Simulation summary

1. GaAlSbBi (R3m, #160), germanium-for-antimony substitution (GeSb), 1 out of 7: DFT-LDA (remark: doubtful) substitutional energy 0.4 eV
2. orthorhombic GeS (Pnma), Se substituting for S, 1 in 16: optB88-vdW (remark: doubtful: it includes the strain energy of another functional's geometry) substitutional energy 0.4 eV
3. ordered GaSe<sub>0.5</sub>S<sub>0.5</sub> (P-6m2, #187), antimony-for-selenium substitution (SbSe), 1 out of 8: optB88-vdW (remark: doubtful: it includes the strain energy of another functional's geometry) substitutional energy 2.2 eV
4. W<sub>2</sub>MoSi<sub>6</sub> (Fmmm, #69), chromium-for-tungsten substitution (CrW), 1 out of 6: DFT (PBE) substitutional energy 0.2 eV